{"formula": "Rb₂PdO₂", "sg": "No. 36", "case": "lattice fixed to that of K₂PdO₂", "xc": "r2SCAN+D3(BJ)-ATM", "computed direct gap Eg,dir [eV]": 1.719}